Calculated properties

periclase (MgO), V$_{O}$–S$_{O}$ center, in the lowest form on its migration path; r²SCAN (remark: not checked against measurements); minimum principal component of the elastic dipole tensor, charge state +2, Fermi level at the valence band maximum (positive for expansion): 19.7 eV; intermediate principal value of the elastic dipole tensor (positive = expansive) for charge state +2, Fermi level at the VBM: 24.4 eV; largest elastic dipole eigenvalue at charge +2, Fermi energy at the valence-band maximum (positive if the lattice expands): 27.1 eV
fluorite CaF$_2$, point defect Ga$_{i}$, in the lowest form on its migration path; HSE06 (remark: depends on the cell's size; not checked against measurements); minimum principal component of the elastic dipole tensor, charge state +3, Fermi level at the valence band maximum (positive for expansion): 13.1 eV; intermediate principal value of the elastic dipole tensor (positive = expansive) for charge state +3, Fermi level at the VBM: 18.7 eV; largest elastic dipole eigenvalue at charge +3, Fermi energy at the valence-band maximum (positive if the lattice expands): 22.5 eV
4H-SiC, S$_{C}$–C$_{Si}$ center, in its lowest form at each charge; HSE06 (remark: not checked against measurements); lowest principal elastic dipole moment at charge 0 (positive sign: defect expands the lattice): -4.4 eV; middle principal value of the elastic dipole tensor P$_{ij}$ at q = 0 (positive = expands the crystal): -3.5 eV; highest principal component of the elastic dipole tensor, P$_{max}$ (charge state 0, positive for expansion of the host): 13.9 eV
argutite (GeO$_2$), V$_{Ge}$–Sb$_{Ge}$ center, in its lowest form at each charge; r²SCAN (remark: not checked against measurements); minimum principal component of the elastic dipole tensor, charge state -3, Fermi level at the valence band maximum (positive for expansion): 13.8 eV; intermediate principal value of the elastic dipole tensor (positive = expansive) for charge state -3, Fermi level at the VBM: 18.8 eV; largest elastic dipole eigenvalue at charge -3, Fermi energy at the valence-band maximum (positive if the lattice expands): 25.0 eV
cubic BAs, Si$_{B}$–Si$_{As}$ center, in its lowest form at each charge; HSE06 (remark: not checked against measurements); lowest principal elastic dipole moment at charge 0 (positive sign: defect expands the lattice): 10.0 eV; middle principal value of the elastic dipole tensor P$_{ij}$ at q = 0 (positive = expands the crystal): 10.0 eV; highest principal component of the elastic dipole tensor, P$_{max}$ (charge state 0, positive for expansion of the host): 11.2 eV
monoclinic HfO$_2$ [P2$_1$/c], V$_{O}$–Ba$_{Hf}$ center, in its lowest form at each charge; r²SCAN (remark: not checked against measurements); minimum principal component of the elastic dipole tensor, charge state -2, Fermi level at the valence band maximum (positive for expansion): 8.7 eV; intermediate principal value of the elastic dipole tensor (positive = expansive) for charge state -2, Fermi level at the VBM: 20.2 eV; largest elastic dipole eigenvalue at charge -2, Fermi energy at the valence-band maximum (positive if the lattice expands): 28.8 eV
wurtzite GaN [P63mc], Be on Ga's site next to F on N's site, in its lowest form at each charge; HSE06 (remark: not checked against measurements); minimum principal component of the elastic dipole tensor, charge state +1, Fermi level at the valence band maximum (positive for expansion): -5.8 eV; intermediate principal value of the elastic dipole tensor (positive = expansive) for charge state +1, Fermi level at the VBM: -2.5 eV; largest elastic dipole eigenvalue at charge +1, Fermi energy at the valence-band maximum (positive if the lattice expands): 3.7 eV
alpha-quartz SiO2 [P3221], Ga on Si's site next to interstitial H, in its lowest form at each charge; r²SCAN (remark: not checked against measurements); lowest principal elastic dipole moment at charge 0 (positive sign: defect expands the lattice): 0.9 eV; middle principal value of the elastic dipole tensor P$_{ij}$ at q = 0 (positive = expands the crystal): 1.5 eV; highest principal component of the elastic dipole tensor, P$_{max}$ (charge state 0, positive for expansion of the host): 4.9 eV
wurtzite AlN [P6$_3$mc], Ti$_{Al}$–Si$_{Al}$ center, in its lowest form at each charge; r²SCAN (remark: not checked against measurements); lowest principal elastic dipole moment at charge 0 (positive sign: defect expands the lattice): -0.4 eV; middle principal value of the elastic dipole tensor P$_{ij}$ at q = 0 (positive = expands the crystal): 5.2 eV; highest principal component of the elastic dipole tensor, P$_{max}$ (charge state 0, positive for expansion of the host): 8.4 eV
diamond-cubic Ge, Sb$_{Ge}$–P$_{Ge}$ center, in its lowest form at each charge; HSE06; lowest principal elastic dipole moment at charge 0 (positive sign: defect expands the lattice): 0.7 eV; middle principal value of the elastic dipole tensor P$_{ij}$ at q = 0 (positive = expands the crystal): 0.7 eV; highest principal component of the elastic dipole tensor, P$_{max}$ (charge state 0, positive for expansion of the host): 9.4 eV
ordered Hf$_{0.5}$Zr$_{0.5}$O$_2$ [Pc], Y$_{Zr}$–C$_{O}$ center, an ordered alloy, in its lowest form at each charge; HSE06 (remark: not checked against measurements); minimum principal component of the elastic dipole tensor, charge state +1, Fermi level at the valence band maximum (positive for expansion): 8.1 eV; intermediate principal value of the elastic dipole tensor (positive = expansive) for charge state +1, Fermi level at the VBM: 12.0 eV; largest elastic dipole eigenvalue at charge +1, Fermi energy at the valence-band maximum (positive if the lattice expands): 21.2 eV
zinc-blende AlAs [F-43m], Si on Al's site next to Si on Al's site, in its lowest form at each charge; r²SCAN (remark: the pair may not be bound; not checked against measurements); minimum principal component of the elastic dipole tensor, charge state +2, Fermi level at the valence band maximum (positive for expansion): -3.5 eV; intermediate principal value of the elastic dipole tensor (positive = expansive) for charge state +2, Fermi level at the VBM: -3.3 eV; largest elastic dipole eigenvalue at charge +2, Fermi energy at the valence-band maximum (positive if the lattice expands): -3.1 eV
rutile SnO2 [P42/mnm], Zn on Sn's site next to a vacancy of O, in its lowest form at each charge; r²SCAN (remark: not checked against measurements); minimum principal component of the elastic dipole tensor, charge state +2, Fermi level at the valence band maximum (positive for expansion): -7.9 eV; intermediate principal value of the elastic dipole tensor (positive = expansive) for charge state +2, Fermi level at the VBM: 9.2 eV; largest elastic dipole eigenvalue at charge +2, Fermi energy at the valence-band maximum (positive if the lattice expands): 9.9 eV
ZrSiO$_4$ [I4$_1$/amd], V$_{O}$–C$_{O}$ center, in the lowest form on its migration path; PBEsol (remark: not checked against measurements); minimum principal component of the elastic dipole tensor, charge state -2, Fermi level at the valence band maximum (positive for expansion): 5.9 eV; intermediate principal value of the elastic dipole tensor (positive = expansive) for charge state -2, Fermi level at the VBM: 6.4 eV; largest elastic dipole eigenvalue at charge -2, Fermi energy at the valence-band maximum (positive if the lattice expands): 8.7 eV
BN [F-43m], point defect Mg$_{B}$, in its lowest form at each charge; HSE06 (remark: not checked against measurements); minimum principal component of the elastic dipole tensor, charge state +1, Fermi level at the valence band maximum (positive for expansion): 23.1 eV; intermediate principal value of the elastic dipole tensor (positive = expansive) for charge state +1, Fermi level at the VBM: 23.9 eV; largest elastic dipole eigenvalue at charge +1, Fermi energy at the valence-band maximum (positive if the lattice expands): 28.3 eV
diamond cubic Si [Fd-3m], H$_{i}$–Se$_{Si}$ center, in its lowest form at each charge; HSE06; lowest principal elastic dipole moment at charge 0 (positive sign: defect expands the lattice): 4.8 eV; middle principal value of the elastic dipole tensor P$_{ij}$ at q = 0 (positive = expands the crystal): 4.8 eV; highest principal component of the elastic dipole tensor, P$_{max}$ (charge state 0, positive for expansion of the host): 5.1 eV